Simulation summary

crystal, system, functional, result
Al(CH3)3* on Al/Rh-terminated RhAl(110), -, rev-vdW-DF2, smallest bond length between Al of the adsorbate and Rh of the surface 2.60 Å; shortest Al_ads–Al_surf distance 2.99 Å; smallest bond length between C of the adsorbate and Rh of the surface 2.22 Å; longest Al–C bond in the adsorbed species 2.45 Å
surface-bound AlH(acac) on Rh(111), acac: acetylacetonate, rev-vdW-DF2, "smallest bond length between Al of the adsorbate and Rh of the surface 2.41 Å; smallest bond length between H of the adsorbate and Rh of the surface 1.64 Å; r_max(C–C), adsorbate-internal bonds 1.49 Å; longest Al–O bond in the adsorbed species 1.83 Å; C–O bond distance in the adsorbate 1.30 Å; Al–H bond distance in the adsorbate 1.93 Å"